First-principles data

## isolated HfO$_2$(011) slab of 5 cation layers cleaved from the bulk polar orthorhombic Pmn21 phase, indexed on a 3.4 × 5.1 × 3.8 Å cell, at -3% biaxial strain, bare, faces named by its polarization as cut
r²SCAN on r²SCAN+rVV10 geometries results
remark: not checked against measurements; the film left that phase as it relaxed, and what it became depends on the search
excess energy per surface area (mean of both faces, relative to the equally strained crystal): 0.789 J/m²
energy relative to the bulk monoclinic (P21/c) phase without strain: 420.4 meV per cation
vacuum level at the polarization's positive face minus that at its negative face: 0.00 eV

## low-cristobalite SiO$_2$(101) (single-silanol coverage: 4.9 nm⁻²), loss peak (mostly the antisymmetric deformation of CH3 bonded to Si) in the infrared difference spectrum (after less before, reacting groups only, field normal to the surface, 20 cm-1 line width) of the step O-SiMe3* + HfCl4 → O-HfCl3* + SiMe3Cl (earlier: SiMe3(NMe2) binds at O-H and loses NMe2 as HNMe2), 1.6 nm² cell
r²SCAN+rVV10 results
remark: not checked against measurements; the product may have lower forms
infrared intensity lost (per cell, as that of one line of the same height): 7.2 km/mol